First-principles data

| Formula | Space group | System | Theory | Density of states N(E) averaged over approximately E_F ± 0.4 eV [states/eV per atom] | ΔE relative to the P-3m1 ordered structure (0% unlike pairs) [meV atom⁻¹] |
|---|---|---|---|---|---|
| TaWCrC | P-3m1 | P-3m1 order with 17% unlike pairs | LDA | 0.789 | -5.328 |